Computed values

With a learned potential, harmonic, on a structure that the potential relaxed and DFT didn't, we obtain for TiCl2F in P42/mmc a lowest zone-center optical phonon frequency (MLIP, imaginary shown as negative) of 39 cm^-1, a MLIP highest zone-center phonon frequency without the non-analytical correction of 588 cm^-1, a lowest phonon frequency at cell-doubling wavevectors from a machine-learning potential (negative if imaginary) of 26 cm^-1, an imaginary soft-mode frequency from an ML potential (most negative value, 0 if none) of 0 cm^-1, a maximum phonon frequency (machine-learning potential) of 701 cm^-1 and a mean phonon frequency ⟨ω⟩ (MLIP) of 233 cm^-1.